{"compound": "Hg2CdS3", "space_group": "Cc", "method": "evGW0 from r2SCAN", "minimum direct band gap (evGW0) [eV]": 0.92}
{"compound": "MnPd4(310) surface", "space_group": "I4/m", "method": "r²SCAN", "surface energy per unit area [J/m^2]": 1.7}